| Compound | Symmetry | Case | Theory | Remark | Result | measured |
|---|---|---|---|---|---|---|
| B3InNP3 | Pm, monoclinic | - | r2SCAN | doubtful | index of refraction n for 589 nm light 2.924; k (589 nm) 1.367 | - |
| Ge6Ir7Y4 | Im-3m, cubic | - | PBEsol | - | bulk elastic modulus 175 GPa | - |
| α-Fe2O3 | R-3c | - | HLE17 | - | net magnetic moment μ 2.00 μB/atom | saturation moment per atom = 0.002 μB (α (hematite), in a saturating field, along perpendicular to [111], weak ferromagnetic moment of canted antiferromagnet) |
| AlMn | Imma, orthorhombic | no spin | r2SCAN | doubtful: it includes the strain energy of another functional's geometry | ΔE vs. FM start 424.1 meV per Mn atom | - |
| BaIrRhSn2 | I-4m2, tetragonal | +1.2% biaxial strain in the (100) plane | PBEsol | - | mean density of states in a window of roughly ±0.2 eV centred on E_F 0.406 states/eV per atom; strain energy E_s 2.415 meV per atom; average in-plane normal stress (+ tensile, − compressive) 1.343 GPa | - |
| GaIn3N2Sb2 | Pm, monoclinic | +1.2% uniaxial strain along [001] | r2SCAN | - | cell parameter a 5.798 Å; b-axis lattice constant 3.259 Å; length of lattice vector c 9.074 Å; crystallographic density D_x 6.645 g/cm³; average nearest-neighbor distance 2.269 Å; shortest Ga nearest-neighbour distance 1.959 Å | - |
| L12 Rh3V | - | +0.8% biaxial strain in the (001) plane | r2SCAN | doubtful: the average over energy may be far from the value at the Fermi level itself, and can even change the other way | mean density of states in a window of roughly ±0.2 eV centred on E_F 0.566 states/eV per atom | - |
| C14H8Fe2N6O4S4 | P-1 | at 2 GPa | LDA | - | maximum local spin moment 1.603 μB | - |